Computed values

A complex of N at the O position and N at the O position in α-alumina [R-3c, No. 167] (charge -1, spin 1/2, about C1 symmetry, nucleus: Al with 5 O at 1.87 to 1.98 Å and 1 N at 1.99 Å, 4.58 Å from the atom with the most spin) was studied in DD-PBE0 on HSE06 geometries (remark: the isotropic part lacks core polarization), where its isotropic ²⁷Al hyperfine coupling a equals 46.5 MHz and its axial ²⁷Al hyperfine coupling b (A∥ = a + 2b) equals 5.39 MHz.